First-principles data

| crystal | symmetry | method | result |
|---|---|---|---|
| Ba3Bi(BO3)3 | R-3, No. 148 | r2SCAN meta-GGA | per-atom electron population of the occupied Ba(5p) states 5.9; centre of gravity of the occupied Ba 5p states with respect to the top of the valence band -11.10 eV; per-atom electron population of the occupied Bi(6s) states 1.8; centre of gravity of the occupied Bi 6s states with respect to the top of the valence band -8.35 eV; per-atom electron population of the occupied Bi(6p) states 1.3; centre of gravity of the occupied Bi 6p states with respect to the top of the valence band -4.50 eV |
| caesium hypophosphite (CsH2PO2) | Pnma, No. 62 | r2SCAN meta-GGA | per-atom electron population of the occupied Cs(5p) states 6.0; centre of gravity of the occupied Cs 5p states with respect to the top of the valence band -5.80 eV; per-atom electron population of the occupied H(1s) states 1.1; centre of gravity of the occupied H 1s states with respect to the top of the valence band -3.68 eV; per-atom electron population of the occupied P(3p) states 1.9; centre of gravity of the occupied P 3p states with respect to the top of the valence band -4.64 eV |
| CuIn | C2/m, No. 12 | r2SCAN meta-GGA | per-atom electron population of the occupied Cu(3d) states 9.7; band center ε_3d − E_F of occupied Cu states -3.59 eV; per-atom electron population of the occupied In(5s) states 1.2; band center ε_5s − E_F of occupied In states -6.04 eV; per-atom electron population of the occupied In(5p) states 2.3; band center ε_5p − E_F of occupied In states -3.83 eV |
| Ta4AlC2P | P-6m2, No. 187 | r2SCAN meta-GGA | per-atom electron population of the occupied P(3p) states 3.6; band center ε_3p − E_F of occupied P states -4.79 eV |